{"formula": "Σ73 (830)[001] symmetric tilt grain boundary in fcc Cu", "xc": "r²SCAN", "remark": "not checked against measurements", "W_sep [J m⁻²]": 2.78}
{"formula": "pristine ruthenium (0001) substrate", "case": "N atom (bonded to 2 C and Si, and to Ru of the surface; one of 2 alike) of intact adsorbed SiMe2(NMe2)2, surface concentration Γ = 0.99 nm⁻²", "xc": "RPBE ΔSCF on r2SCAN+rVV10 geometries", "remark": "not checked against measurements", "N 1s core-level shift relative to N bonded to 2 C and Si in gas-phase SiMe2(NMe2)2 after adding the work function of the adsorbate-free surface [eV]": 0.97}
{"formula": "the gas-phase dissociative electron attachment e⁻ + NbO2F → NbO2 + F⁻", "xc": "CCSD(T)//ωB97X-D3(BJ)", "remark": "not checked against measurements; some of this molecule's thresholds have a large triples correction", "minimum energy thermochemically required for the reaction at 0 K [eV]": 2.70}
{"formula": "W", "sg": "Im-3m", "case": "glide on (110) with slip vector 1/2[1-11]", "xc": "r²SCAN", "length of the slip vector, b [angstrom]": 2.744}